Mo(110) (clean), band of the wag of H bonded to Mo and Si (the higher in wavenumber of 2 such; one mode per cell) at the reacting site before the step SiH2Cl* → SiH2* + Cl* (earlier: SiH2Cl2 dissociates at its bond to Cl), cell covering 1.1 square nanometres by DFT (PBEsol) (remark: such values missed their lab check in r2SCAN+rVV10) → vibrational frequency in the harmonic approximation 515 cm-1
La2O3(0001) (hexagonal, hydroxylated, 10.0 OH/nm²), O atom (in C2H3O2; bonded to C, and to La of the surface; accepting an H bond from O) of the adsorbed product of the step OH* + AcOH → OAc* + H2O, adsorption density 0.83 nm⁻² by HSE06 ΔSCF on r²SCAN+rVV10 geometries (remark: its lab check passed, but had no case like this; one of several forms of this termination; the surface is metastable, as it has a lower form; the product may have lower forms; a little less sure, as it converged slowly) → O 1s core ionization energy (relative to the vacuum level of the surface with no adsorbate, calibrated using one experimental peak) 535.70 eV
wurtzite GaN [P63mc], pair made of a F interstitial defect and Fe on the Ga site, spin state with total moment 4 μB for defect charge 0 and 5 μB for defect charge -1 by HSE06 hybrid DFT (remark: the same atoms are lower as another defect) → mass-weighted atomic displacement between the relaxed 0 and -1 charge states 1.25 amu^½ Å, maximum ionic displacement between the 0 and -1 charge states 0.14 Å
germanium dangling bond back-bonded to three germanium atoms near the interface of Al2O3 with Ge(001), 0.7 Å into the Ge from interface 1, the upper (001) face of Ge against Al2O3, total charge 0, reaction: Ge-H → bare Ge + H on a nearby anion by r2SCAN meta-GGA (remark: one path at one site in one model; only H's modes are counted, with one too many at the saddle; not checked against measurements) → vibrational zero-point term in the forward activation barrier for ¹H -0.031 eV, ΔE_ZPE‡ (forward, D) -0.022 eV, ΔZPE‡_rev (H) -0.149 eV, ΔZPE of the reverse barrier with deuterium -0.106 eV, ΔZPE of reaction for H 0.118 eV, change in reaction energy due to zero-point energy, deuterated 0.084 eV